DFT results

| Formula | Symmetry | Theory | Remark | ΔH_mix relative to TlGaSeTe (Fmmm) and RbGaSeTe (Fmmm) [meV per atom] |
|---|---|---|---|---|
| RbTlGa2Se2Te2 | F222 | rSCAN | doubtful: it includes the strain energy of another functional's geometry | 2.313 |